Calculated properties

Compound  Symmetry  Method  Result
Rb4Pb4Sn5  I4mm, No. 107  HSE  theoretical Eg^dir 1.77 eV
Na2RuTaO6  P21/c, No. 14  r²SCAN  enthalpy of formation -2.15 eV/atom
gallium fluoride (GaF3)  R-3, No. 148  r²SCAN  ε∞ (r2SCAN) 2.07
La2CdPtO6  P21/c  HSE  theoretical E_gap 3.31 eV